PBEsol+SOC predicts that Sr2RuAlO6 [Fm-3m, #225] (remark: not the ground state) has a density of electronic states g(E) within roughly 0.2 eV on either side of the Fermi level of 0.316 states/eV per atom, a largest single-site spin moment (m_max) of 1.542 Bohr magnetons and a magnitude of the largest atomic orbital magnetic moment of 0.031 Bohr magnetons.
HSE06 hybrid DFT predicts that Au4Ni [I4/mmm] (on the lattice of Pd4Ni) has a density of electronic states g(E) within roughly 0.2 eV on either side of the Fermi level of 0.296 states/eV per atom.
r2SCAN meta-GGA predicts that Pd5CuSn4 [P4/mmm, #123] has a density of electronic states g(E) within roughly 0.2 eV on either side of the Fermi level of 0.403 states/eV per atom.
vdW-DF-cx predicts that TaTiW4 [C2/m, #12] has a density of electronic states g(E) within roughly 0.2 eV on either side of the Fermi level of 0.662 states/eV per atom.